DFT results

Ti3Ni4Sb4(110) slab (space group I-42m), Ni-terminated, with Ti2Sb2 beneath, from the bulk band edges / r2SCAN meta-GGA / ionization energy: 4.67 eV
Mg3BiSb(0001) slab (space group P3m1), terminated by half a plane of Mg, with Sb beneath, from the bulk band edges / HSE06 hybrid DFT / ionization energy: 3.77 eV
TiFeRhAl(100) slab (space group F-43m), terminated by half a plane of FeRh, with TiAl beneath, from the bulk band edges / HSE06 hybrid DFT / ionization energy: 3.76 eV
CaMoO4(101) slab (space group I4_1/amd), O-terminated, with Mo, O and 2 O beneath, from the bulk band edges / HSE06 hybrid DFT / ionization energy: 10.37 eV
ordered CuGa0.5Al0.5SeS(001) slab (space group C2), CuGaSe2-terminated, with CuAlS2 beneath, from the bulk band edges / HSE06 hybrid DFT / ionization energy: 5.95 eV
Eu2GeB2O8 (space group Pbcn), (100) surface, ending in O over B, from the bulk band edges / HSE06 hybrid DFT / ionization energy: 7.93 eV
BaPd2S4(001) slab (space group P2_1/m), terminated by half a plane of Ba2S2, with S beneath, from the bulk band edges / r2SCAN meta-GGA / ionization energy: 3.39 eV
ordered Mg0.5Cd0.5Te(010) slab (space group Pmn2_1), MgTe-terminated, with MgTe beneath, from the bulk band edges / r2SCAN+rVV10 / ionization energy: 5.84 eV
YP3O9(001) slab (space group P2_1/m), YO-terminated, with O and P beneath, from the bulk band edges / r2SCAN meta-GGA / ionization energy: 6.96 eV
Na3GeTe3(010) slab (space group P2_1/c), Na-terminated, with Te beneath, from the bulk band edges / HSE06 hybrid DFT / ionization energy: 4.53 eV
SrAl4O7(210) slab (space group Pmn2_1), O-terminated, with Al beneath, from the bulk band edges / r2SCAN meta-GGA / ionization energy: 9.11 eV
ordered Sr0.5Ca0.5SnO3(110) slab (space group Pmn2_1), terminated by Sr (out of SrO), with O, O (out of SrO) and O beneath, from the bulk band edges / r2SCAN meta-GGA / ionization energy: 6.51 eV
Sr5As2OS(001) slab (space group P4/mmm), SrS-terminated, with Sr beneath, from the bulk band edges / r2SCAN+rVV10 / ionization energy: 3.77 eV
KAu(SO4)2(110) slab (space group C2/c), K-terminated, with 2 O beneath, from the bulk band edges / r2SCAN meta-GGA / ionization energy: 6.33 eV
C12H6Li2O4(102) slab (space group P2_1/c), terminated by 2 H, with O beneath, from the bulk band edges / r2SCAN+rVV10 / ionization energy: 5.90 eV
Rb3Sc2Cl9(01-12) slab (space group R-3c), terminated by half a plane of Cl, with Rb beneath, from the bulk band edges / HSE06 hybrid DFT / ionization energy: 8.22 eV